Simulation summary

1. orthorhombic LiVO(PO4): r2SCAN+U highest phonon frequency 1204 cm-1, highest longitudinal phonon frequency at gamma 1204 cm-1, mean phonon frequency 480 cm-1, Debye temperature of the mean phonon frequency 921 K, widest phonon gap 169 cm-1, zero point energy 89.3 meV/atom
2. Ba3Al10GeO20 (C2/m): DFT (r2SCAN) highest phonon frequency 991 cm-1, highest longitudinal phonon frequency at gamma 989 cm-1, mean phonon frequency 442 cm-1, Debye temperature of the mean phonon frequency 849 K, widest phonon gap 21 cm-1, zero point energy 82.3 meV/atom
3. CaAgVO4 (Pnma): DFT (r2SCAN) highest phonon frequency 914 cm-1, highest longitudinal phonon frequency at gamma 914 cm-1, mean phonon frequency 332 cm-1, Debye temperature of the mean phonon frequency 637 K, widest phonon gap 303 cm-1, zero point energy 61.8 meV/atom
4. Mn3SnGe2 (P6/mmm): DFT (r2SCAN) highest phonon frequency 320 cm-1
5. BaAg2HfSe4 (I222): r2SCAN+rVV10 highest phonon frequency 252 cm-1, highest longitudinal phonon frequency at gamma 252 cm-1
6. CaMgSn (P-62m): DFT (r2SCAN) (remark: may be too low, without LO-TO splitting) highest phonon frequency 268 cm-1
7. ordered ZnSe0.25S0.75 (R3m): DFT (r2SCAN) highest phonon frequency 338 cm-1, highest longitudinal phonon frequency at gamma 338 cm-1, mean phonon frequency 198 cm-1, Debye temperature of the mean phonon frequency 380 K, widest phonon gap 21 cm-1, zero point energy 36.8 meV/atom
8. half-Heusler ScPdBi: DFT (r2SCAN) (remark: may be too low, without LO-TO splitting) highest phonon frequency 231 cm-1